Calculated properties

Cs2SeS2 (space group Cmc2_1, no. 36)
functional: HSE06
effective mass of electrons: 0.63 m0

Mg3Se2Te (space group P3m1, no. 156)
functional: r2SCAN
effective mass of electrons: 0.22 m0

C4H9NS3 (space group P2_12_12_1, no. 19)
functional: r2SCAN+D4
effective mass of electrons: 1.72 m0

YCuSTe (space group P2_1/c, no. 14), +0.75% shear deformation between [010] and [100]
functional: HSE06
effective mass of electrons: 0.50 m0

In2CrO6 (space group I-42m, no. 121)
functional: PBEsol
effective mass of electrons: 0.42 m0

GaCl2 (space group Cm, no. 8)
functional: optB88-vdW
remark: doubtful
effective mass of electrons: 3.68 m0

CsAlAsH (space group P3m1, no. 156), ε_biax = +0.8% in the (0001) plane
functional: LDA
effective mass of electrons: 0.18 m0

SrLiTeF (space group P4/nmm, no. 129)
functional: PBEsol
effective mass of electrons: 0.37 m0

ordered Ga0.6Al0.4P0.6As0.4 (space group R3m, no. 160)
functional: r2SCAN
effective mass of electrons: 0.38 m0

HfPtS3Te (space group P3m1, no. 156), uniaxial strain ε = +3% along [0001]
functional: TPSS
effective mass of electrons: 0.63 m0

γ-TeO2 (space group P2_12_12_1, no. 19), uniaxial strain ε = -1% along [001]
functional: SG4
effective mass of electrons: 0.60 m0

B5SbAs4 (space group R3m, no. 160)
functional: r2SCAN
effective mass of electrons: 0.29 m0

CsTl2NbSe4 (space group I-42m, no. 121)
functional: AK13
remark: doubtful
effective mass of electrons: 2.43 m0

Al2SeS (space group P21/m), on the lattice of Ga2SeS
functional: LDA
remark: doubtful
effective mass of electrons: 0.38 m0

SrMnSO6 (space group P312, no. 149)
functional: HSE06
effective mass of electrons: 1.23 m0

Y6WS12 (space group R-3, no. 148), ε_biax = -1.6% in the (0001) plane
functional: PBEsol
effective mass of electrons: 0.64 m0

Rb2CaMgAs2 (space group P-4m2, no. 115)
functional: PBEsol
effective mass of electrons: 0.15 m0

LiLuCl4 (space group I4_1/a, no. 88)
functional: r2SCAN
effective mass of electrons: 1.97 m0

Sn4AtI7 (space group Cm, no. 8), at the lattice parameters of Pb4AtI7
functional: rVV10
effective mass of electrons: 0.29 m0

Rb2Li4UO6 (space group P-3m1)
functional: HSE06
remark: doubtful
effective mass of electrons: 3.57 m0

HfSn2S5Se (space group Cm), at 0.5 GPa
functional: rev-vdW-DF2
effective mass of electrons: 1.01 m0

ordered Cd0.25Zn0.5Hg0.25Se (space group I-4, no. 82)
functional: r2SCAN
effective mass of electrons: 0.08 m0

C48H20I4 (space group P-1, no. 2)
functional: LDA
remark: doubtful
effective mass of electrons: 3.03 m0

PbSrAsBr (space group R3m)
functional: LDA
effective mass of electrons: 0.25 m0